Calculations on InAs (F-43m) with Sc on 1.56% of the In sites (2.8×10²⁰ cm⁻³) (periodic array of neutral dopants, at the undoped r2SCAN+rVV10 lattice, site symmetry -43m) with DFT (r2SCAN) (remark: not checked against measurements) yield a mean nearest-neighbour distance of scandium of 2.625 angstrom, a distance of Sc from the ideal lattice position of 0.00 angstrom and a ⟨d_NN⟩ of the replaced atom in the pure host of 2.634 angstrom. Calculations on hexagonal ZnO (P63mc) in which Sc substitutes for 1.39% of the Zn (dopant concentration 5.9×10²⁰ cm⁻³) (regular array of uncharged dopant atoms, r2SCAN-optimized cell of the undoped host, site point group 3m) with DFT (r2SCAN) (remark: not checked against measurements) yield a mean nearest-neighbour distance of scandium of 1.994 angstrom, a shortest nearest-neighbour bond length at the scandium atom of 1.992 angstrom, a max. Sc NN distance of 2.001 angstrom, a distance of Sc from the ideal lattice position of 0.05 angstrom and a ⟨d_NN⟩ of the replaced atom in the pure host of 1.973 angstrom.